Calculated properties

Compound	Symmetry	Case	Functional	Net moment [μB per atom]
Co1 Fe2 Mn1	P4/mmm	+1.5% uniaxial deformation along [001], cell otherwise fixed	DFT (PBEsol)	1.86
gadolinium vanadate	I4₁/amd	-2.4% uniaxial strain parallel to [001]	HSEsol	1.17
copper manganite	Fd3̄m	moments aligned ↑↑↓↓	hybrid DFT (HSE06)	0.00
Ca1 Fe1 Ge2 Ru1	I4̄m2	-	DFT (LDA)	0.29
Ta3W2Co	Cmmm	on the lattice of Ta3W2Mo	DFT (r2SCAN)	0.21
manganese dioxide	Pnnm	-	SCAN	0.00
Mn1 Pd6 Zr1	P4/mmm	fixed TaMnPd₆ cell	hybrid DFT (HSE06)	0.58
Co1 Ni3 Pt12	P4/mmm	fixed CoPt₁₂Pd₃ cell	SOGGA	0.38